Computed values

crystal; symmetry; case; theory; calculated energy gap [eV]
Cu5NiRu2; C2/m; external pressure of 10 GPa; DFT-PBEsol; 0.0